Calculated properties

Formula	System	Method	Shortest nonbonded H···Cl distance between adsorbate H and surface Cl [angstrom]
SiMe4 adsorbed on Si(111), with one Cl on each top Si atom	undissociated, 0.87 molecules/nm²	r²SCAN+rVV10	2.92